With DFT-PBEsol, we obtain for neutral platinum on the hafnium site ($\mathrm{Pt_{Hf}}$) (4-fold site) in tetragonal Hf$_5$Pt$_3$ intermetallic (#140) (32-atom host supercell, Hf-rich regime) a formation energy of 1.73 eV.
Calculations on the neutral nickel vacancy ($\mathrm{V_{Ni}}$) (site 7 of 7) in triclinic Cr$_2$Ni$_{13}$ intermetallic (#2) (30-atom host supercell, Ni-rich regime) with r²SCAN+rVV10 (remark: doubtful: it includes the strain energy of another functional's geometry) yield a formation energy of 0.31 eV.
With optB88-vdW, we obtain for the neutral selenium vacancy ($\mathrm{V_{Se}}$) (site 5 of 5) in trigonal tantalum tin selenide (TaSn$_4$Se$_{10}$) (#164) (45-atom cell, chemical potentials of the pure elements) (remark: doubtful: it includes the strain energy of another functional's geometry) a formation energy of 0.97 eV.
Calculations on neutral arsenic on the niobium site ($\mathrm{As_{Nb}}$) in tetragonal barium niobium arsenide (BaNbAs) (#129) (24-atom cell, chemical potentials of the pure elements) with r²SCAN+D3(BJ) yield a formation energy of 0.58 eV.